monoclinic Na₂Mn₂S₃ [No. 15]
functional: r²SCAN and HSE06
high-frequency relative permittivity: 4.20
lattice contribution to the static dielectric constant: 3.81
refractive index: 2.05
refractive index anisotropy (Δn): 0.108
sub-gap reflectivity R: 0.118
optical polarizability: 18.2 Å³ per formula unit

monoclinic Cs₂MoO₂S₂ [No. 14]
functional: HSE06
high-frequency relative permittivity: 3.22
refractive index: 1.79
refractive index anisotropy (Δn): 0.151
sub-gap reflectivity R: 0.081
optical polarizability: 20.0 Å³ per formula unit

hexagonal La₃AgSnS₇ [No. 173]
functional: r2SCAN
high-frequency relative permittivity: 6.81
lattice contribution to the static dielectric constant: 9.68
refractive index: 2.61
refractive index anisotropy (Δn): 0.011
sub-gap reflectivity R: 0.199
optical polarizability: 45.4 Å³ per formula unit

monoclinic Mn₂Sn₃O₈ [No. 12]
functional: r²SCAN+U and HSE06
high-frequency relative permittivity: 3.63
lattice contribution to the static dielectric constant: 6.16
refractive index: 1.90
refractive index anisotropy (Δn): 0.120
sub-gap reflectivity R: 0.097
optical polarizability: 18.8 Å³ per formula unit